DFT results

Q: What does hybrid DFT (HSE06) give for an N atom (bonded to 4 Ga at 1.89 to 1.96 Å; 3.4 Å from the defect's centre; 1.6 Å into the GaN from the interface at the Ga face (0001) of GaN) at an N vacancy with added F (charge 0; 0.4 Å into the GaN from the interface at the Ga face (0001) of GaN) in a stack of Al2O3/GaN(0001) (remark: one small model of the interface; the glass has partly ordered)?
A: The ground-state intrinsic atomic orbital (IAO) charge on the nitrogen atom is -0.86 e.